formula	symmetry	system	method	distance from the Rh atom to its nearest neighbour, C (charge +1) [Å]	displacement of the Rh atom from the lattice site (charge +1) [Å]	distance from the Rh atom to its nearest neighbour, C (charge 0) [Å]	displacement of the Rh atom from the lattice site (charge 0) [Å]	distance from the Rh atom to its nearest neighbour, C (charge -1) [Å]	displacement of the Rh atom from the lattice site (charge -1) [Å]
4H-carborundum	#186	Rh-for-Si substitution, 2b site, CN = 4 (C), d<sub>avg</sub> = 1.89 Å	HSE	1.95	0.02	1.99	0.02	2.00	0.02